First-principles data

PBE0-D3(BJ)//ωB97X-D3(BJ) run on electron-impact ionization of [MgF₂]2(g) with fragmentation (ion: MgF₂⁺, neutral: MgF₂, outgoing electrons: 2) (remark: not checked against measurements) finished: thermochemical threshold energy at 0 K = 14.97 eV
r2SCAN run on amorphous indium-gallium oxide (1:1 In:Ga), O atom (of a hydroxyl; neighbours Ga at 1.94 Å (which has 4 O), In at 2.15 Å (5 O); H at 0.970 Å; 0.97 Å from the defect) at interstitial H (charge -1; as a hydroxyl; nearest metals Ga at 2.4 Å, In at 2.6 Å, Ga at 2.9 Å, Ga at 3.0 Å and Ga at 3.1 Å) (remark: such values missed their lab check; a learned potential made the glass; metals trap two of the electrons, and in HSE06 such forms are almost never as stable as charge +1; includes a lasting rearrangement of the glass) finished: quadrupole coupling C_Q of ¹⁷O = -6.79 MHz, field-gradient asymmetry η = 0.68